Within rev-vdW-DF2//r²SCAN+rVV10, the etch step (*Cl)2(*PH)GaCl → the surface without it + GaCl3(g) (GaCl3 leaving; once the site has reacted with 3 HCl) on clean (110) surface of GaP (1.25 nm² supercell) (remark: not checked against measurements; no saddle was found) is found to have a forward activation energy of 1.60 eV.
Mg on a lattice site in diamond (C) (total spin moment of 2 μB in the 0 charge state and 1 μB in the -1 charge state) was studied in DFT-r2SCAN (remark: such energies were too low in their lab check), where its vertical optical emission energy, conduction band to defect, charge 0 before capture equals 2.61 eV, its vertical optical ionization energy, electron to the conduction band, initial charge state -1 equals 2.72 eV, its vertical emission energy for radiative hole capture at charge state -1 equals 1.64 eV and its vertical photoionization energy for hole emission from charge state 0 equals 1.74 eV.
Within DFT-r2SCAN, an In atom (bonded to 5 O; to 6 O without the defect; 2.43 Å from the defect) at an O vacancy (charge +2; the missing O was bonded to 3 In and 1 Zn; nearest metals Zn at 2.4 Å, In at 2.4 Å, In at 2.5 Å, In at 2.7 Å and In at 2.9 Å) in In-Ga-Zn oxide (amorphous, 1:3:6 metal atomic ratio) (remark: not checked against measurements; a learned potential made the glass; includes a lasting rearrangement of the glass; without the cell's charged background, about 0.2 eV higher per unit of positive charge; with the core hole its sign may differ) is found to have an initial-state ΔBE(In 1s) vs. the In mean in the defect-free film of -0.32 eV and an initial-state indium 1s core-electron binding energy minus that of the same atom without the defect of -0.05 eV.
The open [11-2] step on the (111) surface of Pt (space group Fm-3m) (vicinal model: unreconstructed (465), single-height steps, terrace width = 13.8 Å) was studied in LDA on rescaled PBEsol geometries (remark: such dipoles came out smaller than the few measured ones), where its step dipole per period along the edge (positive values lower the work function) equals 0.258 D.
Within RPBE on r²SCAN+rVV10 geometries, a RhAl(110)/Pca2_1-ZrO2(001)/RhAl(110) heterostructure under short-circuit boundary conditions (thickness 8 cation planes, CsCl-structured RhAl strained in plane to the ferroelectric, atomically sharp interfaces, monodomain, polarization with respect to the cubic fluorite phase) (remark: the same calculation in HSE06 missed its lab check) is found to have an n-type Schottky barrier with polarisation pointing towards the interface of 1.84 eV.
Within PBE0-D3(BJ) on r²SCAN+rVV10 geometries, one CH4 molecule in GeSe2 glass (deepest energy well in a single cell, centered 3.43 Å from the closest atom of the undisturbed matrix, with a closest contact of 2.87 Å between H and Se) (remark: not checked against measurements; a learned potential made the glass) is found to have a solution energy (relative to the free gas, negative if bound) of -0.27 eV.
Within RPBE, a near-interface O vacancy in SiO2/4H-SiC(11-20) (3.2 Å into the amorphous SiO2 from interface 1, total charge 0, reaction: Si-Si + H2 → Si-H + H-Si) (remark: one path at one site in one model; may include a change elsewhere in the stack; not checked against measurements) is found to have an E_IS relative to neutral site + H2(g) of 0.35 eV, a saddle-point energy relative to the neutral site and H2 at infinite separation of 2.96 eV and an E_FS relative to neutral site + H2(g) of 0.61 eV.
Within r²SCAN on r²SCAN+rVV10 geometries, intact adsorbed NO on adsorbate-free Al (111) facet (adsorbed at an areal density of 0.91/nm²) (remark: at best metastable, as a reacted form is lower) is found to have a WF after adsorption of 4.45 eV.
Within PBEsol on rescaled r²SCAN geometries, brittle cleavage parallel to the (11-20) crystallographic plane of Y (space group P6_3/mmc) (cut across the 1.84 Å interlayer gap) (remark: not checked against measurements) is found to have a relaxed cleavage energy (sum over both faces, 1×1 cell) of 2.23 J/m2, a rigid W_sep (both faces together, unrelaxed) of 2.30 J/m2 and a σ_max of the rigid traction–separation curve (estimated at the r²SCAN peak position) of 9.64 GPa.
Within DFT-HSE06, Ge-site Fe in argutite (GeO2) (charge -1, spin 5/2, about D2h symmetry, nucleus: Ge with 6 O at 1.85 to 1.93 Å, 3.42 Å from the atom with the most spin, mean of 4 alike) (remark: the isotropic part lacks core polarization) is found to have an isotropic component of the germanium-73 hyperfine tensor of -0.68 MHz and an anisotropic ⁷³Ge hyperfine coupling constant b (A∥ = a + 2b) of -0.09 MHz.
Within DFT-HSE06, an interstitial Sb atom in zincblende BN (most stable configuration on the diffusion path) (remark: a rival form or path lies close; not checked against measurements) is found to have a lowest eigenvalue of the elastic dipole tensor in charge state -1, with the Fermi level at the VBM (positive for lattice expansion) of 48.4 eV, an intermediate principal value of the elastic dipole tensor (positive = expansive) for charge state -1, Fermi level at the VBM of 68.7 eV and a highest principal component of the elastic dipole tensor, P_max (charge state -1, Fermi level at the valence band maximum, positive for expansion of the host) of 101.8 eV.
the SiH3CH3* → SiH2CH3* + H* step on Si-terminated Mo3Si(110) at a CH3 precoverage of 7.4 nm⁻² (supercell area of 1.35 nm²) was studied in rev-vdW-DF2 (remark: this method missed its lab check on clean surfaces' barriers; the layer has a lower arrangement that the search missed; the layer rearranges into a higher form than its reference, and a lower one may exist; any barrier to entering the layer is left out), where its transition-state energy relative to the gas-phase reactant equals -0.06 eV.
Within DFT-HSE06, C on O's site next to La on Hf's site in monoclinic HfO2 (space group P21/c) (charge +2, spin 1/2, on the O site with 3 Hf at a mean 2.08 Å, about C1 symmetry, nucleus: O with 3 Hf at 2.05 to 2.21 Å and 1 La at 2.44 Å, 2.94 Å from the atom with the most spin) is found to have a p contribution to the site's PAW-sphere spin magnetisation of 0.014 electrons.
Within rev-vdW-DF2, the reaction Ru(C6H6)(tmm)* → Ru(CH2C(CH)CH2)(C6H6)* + H* on Ru(0001) precovered with 7.5 NH per nm² (1.59 nm² cell, tmm: trimethylenemethane) (remark: the layer has a lower arrangement that the search missed) is found to have a C-H separation at the saddle point for the dissociating bond of 1.53 Å, a magnitude of the TS imaginary frequency with the slab atoms held fixed of 818 cm^-1, a Q_ads^TS (Bader, net) of -0.31 e and a ΔZPE‡ (forward) of -0.15 eV.
the aqueous conversion of [Ti(C10H14N2O8)(H2O)2]²⁺ (square antiprismatic, singlet, ligand bound by 2 amine N and 4 carboxyl O, protonated at carboxyl O ×2) to [Ti(C10H14N2O8)(H2O)]²⁺ (capped trigonal prismatic, singlet, ligand bound by 2 amine N and 4 carboxyl O, protonated at carboxyl O ×2) (balanced by liquid water; ligand, in any protonation state: ethylenediaminetetraacetate) was studied in ωB97M-V/SMD//B3LYP-D4 with 12 explicit outer waters and a learned potential's vibrations (remark: not checked against measurements; unsure by about 10 kJ/mol; a species often fell apart among outer waters), where its ΔG°(25 °C) equals 16.0 kJ mol⁻¹.
Within ωB97M-V/SMD//B3LYP-D4, the SiH2(GeH3)-GeH3 cluster model of SiGe at the third transition state of silicon–germanium bond scission by HF2⁻ in water (4 further explicit waters, etchant at 1 mol/L, associative path; at this point: Si-F forms and 2 H transfers) is found to have an intrinsic atomic orbital (IAO) charge on the Si center of 0.93 e, an IAO charge q(Ge) of the leaving atom of -0.40 e and a Wiberg bond index of the forming Si–F bond of 0.17.
A freestanding 2.95 nm thick membrane with (110) surface orientation, made of WSi2 (tungsten silicide) (space group I4/mmm) (13-monolayer film, J ∥ [1-10], 300 K) was studied in PBEsol + non-self-consistent spin-orbit coupling on rescaled r²SCAN geometries (remark: not checked against measurements), where its ballistic conductance normalised to width equals 9.33 G₀/nm, its specific ballistic conductance G_b/A equals 0.245 ×10¹⁵ S/m², its ballistic conductance per unit area normalised by its bulk value equals 1.86 and its conductivity relative to bulk at the same constant relaxation time equals 0.971.
the gas-phase protolysis Ta(CH3O)3(NH2)2 + NH3 → Ta(CH3O)2(NH2)3 + CH3OH was studied in ωB97M-V//ωB97X-D3(BJ) (remark: this method missed its lab check on activation energies; the saddle lies below the separated products), where its enthalpy of activation at 298 K (singlet pathway, from separated reactants) equals 34.4 kJ mol⁻¹.
An O atom (bonded to 4 In; 2.72 Å from the defect) at interstitial H (charge +1; as a hydroxyl; nearest metals In at 2.5 Å, In at 2.6 Å, In at 2.7 Å, In at 2.8 Å and In at 3.0 Å) in amorphous In2O3 was studied in HSE06 on r²SCAN geometries (remark: such values missed their lab check; a learned potential made the glass; the sign means little, as η is near 1), where its oxygen-17 quadrupolar coupling C_Q equals 0.89 MHz.
the reaction Ir(EtCp)(chd)* → Ir(cyclo[CH2CHCHCHCHCH])(EtCp)* + H* on Ir(111) precovered with 5.6 NH per nm² (1.61 nm² cell, chd: 1,3-cyclohexadiene) was studied in harmonic transition-state theory on rev-vdW-DF2 (remark: this method missed its lab check on clean surfaces' barriers; counts from the reactant's rearranged layer; the search may have missed a lower arrangement of the layer; any barrier to entering the layer is left out; may be too fast, as any rise to the separated fragments isn't counted), where its log10 of the reactive uptake coefficient at 300 °C, excluding site blocking by the layer equals -6.9.
An interstitial Fe atom in rutile SnO2 (space group P4_2/mnm) (charge state +3, 5 unpaired electrons) was studied in PBEsol (partly with r²SCAN force constants) + T-matrix (remark: not checked against measurements; the defect's scattering is probably a little low; a charged defect's resonance can depend on the cell's size; leaves out scattering by the defect's spin or reorientation; rough, as an atom is too loosely held to be harmonic), where its lowest resonance frequency in phonon scattering from the phase shifts, including broad resonances equals 1.1 THz.
Within DD-PBE0 on HSE06 geometries, Cu on Zn's site next to Sn on Zn's site in wurtzite ZnO (space group P63mc) (charge +2, spin 1/2, about C1 symmetry, nucleus: O with 1 Cu at 1.90 Å and 3 Zn at 1.97 to 2.00 Å, 1.9 Å from the atom with the most spin) is found to have a ¹⁷O hyperfine coupling (A_xx + A_yy + A_zz)/3 of -9.12 MHz, a ¹⁷O dipolar hyperfine coupling T (A∥ = a_iso + 2T) of -10.2 MHz, a ¹⁷O quadrupolar coupling constant C_Q of -1.02 MHz and a spin-up minus spin-down electron count in the atom's Voronoi cell of 0.054 electrons.
The etch step (*Si)(*SiH)2SiH + Br(g) → (*Si)(*SiH)2Si• + HBr(g) (Br• taking H) on H/Si(110) at a coverage of one H on every top-layer Si atom (cell area 1.25 nm²) was studied in HSE06-D3(BJ)//r²SCAN+rVV10 with a ωB97M-V cluster correction (remark: r2SCAN+rVV10 missed its lab check on barriers; no saddle was found; semilocal DFT tends to lower or remove radicals' barriers), where its overall reaction barrier, taken as the greatest climb from any state to a later one on the energy profile including desorption equals 0.16 eV.
Within r²SCAN+rVV10, the clean InP(110) surface with an adsorbed Rh_2 cluster (putative ground state, reactive adsorption included) (remark: this method missed its lab check; an atom lies within the surface; it reacts with the surface, and a lower structure may well be missing) is found to have an E_b/n relative to isolated adatoms (positive = attractive) of 0.62 eV.